Compound & Space group & Case & Theory & Remark & Result \\
\hline
Nb$_{7}$BaO$_{9}$ & No. 123 & - & isotropic Eliashberg theory in r²SCAN & - & T$_{c}$ from the isotropic Eliashberg equations using r2SCAN with any SOC correction applied 0.0 K \\
Sc5Pt2Bi & I4/mcm & - & r²SCAN & - & mass density 7.90 g/cm3; E$_{hull}$ (compound itself excluded from the hull) 38 meV atom⁻¹; cohesive energy of the solid 5.18 eV/atom; density of states at the Fermi level 0.92 per eV per atom \\
GdBa$_{2}$O$_{4}$ & No. 139 & - & r²SCAN & - & formation enthalpy -2.89 eV/atom \\
huntite-type neodymium ferroborate & - & temperature: 300, mass of: Nd, mass: 40.0 & Boltzmann equation in r²SCAN+U, with Nd's mass set to 40 & without scattering by spins & average lattice thermal conductivity at 300 K (BTE, r2SCAN+U) with the atomic mass of one element changed 4.27 W/m-K; lattice thermal conductivity along the most conductive direction at 300 K from the Boltzmann transport equation (r2SCAN+U, atomic mass of one element changed) 4.65 W/m-K; r2SCAN+U BTE phonon thermal conductivity κ$_{ph}$ in the direction of poorest heat conduction at 300 K, with one element's atomic mass changed 4.07 W/m-K; max/min anisotropy of κ$_{lat}$ at 300 K from the r2SCAN+U phonon BTE with mass substitution on one element 1.14; average κ$_{L}$ without isotope scattering at 300 K (r2SCAN+U BTE, one element's mass changed) 4.30 W/m-K; κ$_{lat}$(300 K) along the a axis from the BTE with r2SCAN+U force constants and mass substitution on one element 4.07 W/m-K \\
Ir$_{3}$SrB$_{2}$ & No. 191 & - & time-dependent r²SCAN & - & TDDFT principal electron energy-loss peak position 30.9 eV \\
CoLaGe & No. 129 & no spin & r²SCAN & - & theoretical band-gap energy 0.00 eV \\
Co$_{4}$MnHf & No. 216 & - & r²SCAN & - & formation enthalpy -0.26 eV/atom \\
chalcopyrite cadmium silicon arsenide & - & - & Boltzmann equation in r²SCAN+rVV10 & - & relative coherence contribution to the lattice thermal conductivity at 300 K (BTE, r2SCAN) 1.52 %; highest-to-lowest directional ratio of lattice thermal conductivity κ$_{l}$ at 300 K obtained by solving the BTE with r2SCAN force constants 1.14; smallest eigenvalue of the κ$_{L}$ tensor at 300 K (r2SCAN-BTE) 6.92 W/m-K; mean relative phonon linewidth at 300 K (BTE, r2SCAN) 1.02 %; r²SCAN+rVV10 κ$_{l}$,avg at T = 300 K 7.5 W/m-K \\
Zn$_{3}$MgO$_{4}$ & No. 8 & - & r²SCAN & - & r2SCAN-BTE κ$_{l}$ ∥ a at 300 K 26.64 W/m-K; κ$_{ph}$(300 K) parallel to b from the Peierls–Boltzmann equation at the r²SCAN level 31.93 W/m-K; κ$_{L}$ along c at 300 K (r2SCAN-BTE) 26.33 W/m-K; mean free path above which phonons carry half of the heat at 300 K (Boltzmann transport, r²SCAN) 117.6 nm; mean κ$_{lat}$ at 300 K with no phonon–isotope scattering (r2SCAN phonon BTE) 30.51 W/m-K; proportion of heat-carrying phonon scattering due to four-phonon interactions in an r2SCAN BTE calculation at 300 K 8.4 % \\
YP5O14 & Pnma & - & HSE06 & - & theoretical E$_{g}$ (direct) 7.69 eV \\
BeSnAsP & Cc & - & an optimally tuned hybrid with spin-orbit coupling & - & theoretical band-gap energy 1.38 eV \\
MnRaPF & No. 129 & - & r²SCAN & - & volume per atom 22.0 A^3/atom \\
WGe2 & Pnma & - & revTPSS & - & theoretical band-gap energy 0.00 eV \\
Mg2MnGa3 & Cmcm & - & r²SCAN & - & intermediate principal plasma energy normalized to the largest 0.87; solar absorptance of a flat surface 34 %; luminous transmittance in daylight (200 nm film) 0.00 %; plasmonic figure of merit −ε′/ε″ at 555 nm 0.27; reflectance at 555 nm 63 %; reflectance contrast between polarisations at 555 nm 13 points \\
orthorhombic perovskite neodymium scandate & - & - & r²SCAN & - & formation enthalpy -3.79 eV/atom \\
wolframite-type scandium tantalate & - & - & DD-RSH-CAM with spin-orbit coupling & - & theoretical lowest direct band-to-band transition energy minus band gap in DD-RSH-CAM 0.00 eV \\